α-Al2O3 (R-3c), La on Al's site next to Si on Al's site, in its lowest form at each charge by DD-r²SCAN (remark: not checked against measurements) → ΔV_rel (q = -1, E_F = E_V) 27.9 Å³, relaxation volume ΔV_rel of the -1 charge state, Fermi energy at the conduction band edge 19.9 Å³, slope of defect formation energy vs. (001) biaxial tensile strain, charge state -1, Fermi level at VBM -997 meV/%, strain derivative of the defect formation energy for uniaxial stress along [100] (tensile strain positive), charge state -1, E_F at the VBM, minimum over defect orientations -381 meV/%, formation energy change per unit tensile strain under [100] uniaxial stress, highest value over orientations, q = -1, E_F at the valence band maximum -314 meV/%
4H-SiC (P63mc), Mg on Si's site next to P on Si's site, in its lowest form at each charge by r²SCAN (remark: not checked against measurements) → ΔV_rel (q = -1, E_F = E_V) 4.9 Å³, relaxation volume ΔV_rel of the -1 charge state, Fermi energy at the conduction band edge 4.5 Å³, slope of defect formation energy vs. (001) biaxial tensile strain, charge state -1, Fermi level at VBM -117 meV/%, strain derivative of the defect formation energy for uniaxial stress along [100] (tensile strain positive), charge state -1, E_F at the VBM, minimum over defect orientations -61 meV/%, formation energy change per unit tensile strain under [100] uniaxial stress, highest value over orientations, q = -1, E_F at the valence band maximum -40 meV/%
hafnon (hafnium(IV) silicate), vacancy-carbon pair (V_O–C_O), most stable configuration on the diffusion path by r²SCAN (remark: a rival form or path lies close; not checked against measurements) → ΔV_rel (q = -2, E_F = E_V) 5.2 Å³, relaxation volume ΔV_rel of the -2 charge state, Fermi energy at the conduction band edge -2.7 Å³
hafnium zirconate (#7), fluorine-aluminum pair (F_O–Al_Zr), alloy with ordered site occupancies, energetically preferred defect structure taken separately for each charge by r²SCAN (remark: not checked against measurements) → ΔV_rel (q = -1, E_F = E_V) -0.2 Å³, relaxation volume ΔV_rel of the -1 charge state, Fermi energy at the conduction band edge -2.2 Å³
w-aluminium nitride, hydrogen-scandium pair (Hᵢ–Sc_Al), most stable configuration of each charge state by r²SCAN (remark: not checked against measurements) → ΔV_rel (q = +1, E_F = E_V) 9.0 Å³, relaxation volume ΔV_rel of the +1 charge state, Fermi energy at the conduction band edge 15.8 Å³, slope of defect formation energy vs. (001) biaxial tensile strain, charge state +1, Fermi level at VBM -113 meV/%, strain derivative of the defect formation energy for uniaxial stress along [100] (tensile strain positive), charge state +1, E_F at the VBM, minimum over defect orientations -48 meV/%, formation energy change per unit tensile strain under [100] uniaxial stress, highest value over orientations, q = +1, E_F at the valence band maximum -37 meV/%
rock-salt titanium(IV) carbide (#225), niobium-for-titanium substitution by r²SCAN (remark: not checked against measurements) → relaxation volume ΔV_rel 2.4 Å³, slope of the defect formation energy versus biaxial strain in the (001) plane (tensile positive) -60 meV/%, strain derivative of the defect formation energy under uniaxial tension along [100] -24 meV/%
monoclinic hafnium dioxide, titanium-calcium pair (Ti_Hf–Ca_Hf), most stable configuration of each charge state by HSE06 (remark: not checked against measurements) → ΔV_rel (q = -2, E_F = E_V) 5.3 Å³, relaxation volume ΔV_rel of the -2 charge state, Fermi energy at the conduction band edge 5.2 Å³, slope of defect formation energy vs. (001) biaxial tensile strain, charge state -2, Fermi level at VBM -94 meV/%, ∂E_form/∂ε for [100] uniaxial loading with free lateral relaxation, tensile strain positive, charge -2, Fermi energy at the VBM -104 meV/%
alpha-gallium mononitride, beryllium-arsenic pair (Be_Ga–As_N), most stable configuration of each charge state by DD-r²SCAN (remark: not checked against measurements) → ΔV_rel (q = -1, E_F = E_V) 9.8 Å³, relaxation volume ΔV_rel of the -1 charge state, Fermi energy at the conduction band edge 3.8 Å³, slope of defect formation energy vs. (001) biaxial tensile strain, charge state -1, Fermi level at VBM -166 meV/%, strain derivative of the defect formation energy for uniaxial stress along [100] (tensile strain positive), charge state -1, E_F at the VBM, minimum over defect orientations -68 meV/%, formation energy change per unit tensile strain under [100] uniaxial stress, highest value over orientations, q = -1, E_F at the valence band maximum -32 meV/%
beta-gallia (#12), zinc-silicon pair (Zn_Ga–Si_Ga), most stable configuration of each charge state by DD-r²SCAN (remark: not checked against measurements) → ΔV_rel (q = +1, E_F = E_V) -0.4 Å³, relaxation volume ΔV_rel of the +1 charge state, Fermi energy at the conduction band edge 6.8 Å³
alpha-quartz silicon(IV) oxide (#154), magnesium-boron pair (Mg_Si–B_Si), most stable configuration of each charge state by r²SCAN (remark: not checked against measurements) → ΔV_rel (q = -1, E_F = E_V) 17.6 Å³, relaxation volume ΔV_rel of the -1 charge state, Fermi energy at the conduction band edge 2.7 Å³, slope of defect formation energy vs. (001) biaxial tensile strain, charge state -1, Fermi level at VBM -72 meV/%, strain derivative of the defect formation energy for uniaxial stress along [100] (tensile strain positive), charge state -1, E_F at the VBM, minimum over defect orientations -77 meV/%, formation energy change per unit tensile strain under [100] uniaxial stress, highest value over orientations, q = -1, E_F at the valence band maximum 3 meV/%
wurtzite ZnO (P63mc), vanadium (V, which isn't a vacancy) on Zn's site, in its lowest form at each charge by r²SCAN (remark: not checked against measurements) → ΔV_rel (q = +1, E_F = E_V) 3.1 Å³, relaxation volume ΔV_rel of the +1 charge state, Fermi energy at the conduction band edge 4.8 Å³, slope of defect formation energy vs. (001) biaxial tensile strain, charge state +1, Fermi level at VBM -53 meV/%, ∂E_form/∂ε for [100] uniaxial loading with free lateral relaxation, tensile strain positive, charge +1, Fermi energy at the VBM -14 meV/%
zinc-blende gallium monophosphide (#216), antimony-for-gallium substitution, most stable configuration of each charge state by HSE06 (remark: not checked against measurements) → ΔV_rel (q = +2, E_F = E_V) 13.4 Å³, relaxation volume ΔV_rel of the +2 charge state, Fermi energy at the conduction band edge 7.0 Å³, slope of defect formation energy vs. (001) biaxial tensile strain, charge state +2, Fermi level at VBM -84 meV/%, ∂E_form/∂ε for [110] uniaxial loading with free lateral relaxation, tensile strain positive, charge +2, Fermi energy at the VBM -41 meV/%